DFT results

* double perovskite Sr2AlTaO6, neutral Al-on-Ta antisite, 40-atom supercell, referenced to the pure elements: SevenNet-l3i5 (machine-learned potential) formation energy E_f 4.77 eV